DFT results

Calculations on Y2Pd3PtGa4 (No. 115) with r²SCAN yield an yttrium 4d density of states at the Fermi energy per eV per yttrium atom of 0.87, a palladium 4d density of states at the Fermi energy per eV per palladium atom of 0.28, a platinum 5d density of states at the Fermi energy per eV per platinum atom of 0.30, a gallium 4s density of states at the Fermi energy per eV per gallium atom of 0.041 and a gallium 4p density of states at the Fermi energy per eV per gallium atom of 0.58. Calculations on SrCaGaSi (No. 38) with r²SCAN yield a formation energy per atom of -0.56 eV/atom. With r²SCAN, we obtain for Ca3Au3Ga8 (No. 12) a n(Au 5d) per atom summed over filled states of 9.6, an E_F-referenced center of mass of the occupied Au 5d partial DOS of -5.31 eV, a n(Ga 4s) per atom summed over filled states of 1.2, an E_F-referenced center of mass of the occupied Ga 4s partial DOS of -6.46 eV, a n(Ga 4p) per atom summed over filled states of 2.4 and an E_F-referenced center of mass of the occupied Ga 4p partial DOS of -3.43 eV. Calculations on EuMgAg5 (I-4m2) with r²SCAN yield a magnetic moment on the europium atom of 6.84 μ_B. Calculations on C19H16N2O (No. 2) with r2SCAN+rVV10 yield a nearest-neighbour C–H distance of 1.08 Å, a nearest-neighbour C–N distance of 1.15 Å, a nearest-neighbour C–O distance of 1.23 Å and a shortest C–C bond length of 1.34 Å. Calculations on VAsTe4 (No. 12) with r2SCAN+rVV10 yield an elastic constant C46 of -2.0 GPa. Calculations on VCoNi2 (Amm2) with r²SCAN yield a formation energy per atom of -0.15 eV/atom. Calculations on NaCdBi (No. 186) with r2SCAN+rVV10 yield an interband part of Im ε(ω) at a photon energy of 3 eV of 16 and an interband part of Im ε(ω) at a photon energy of 5 eV of 6.1.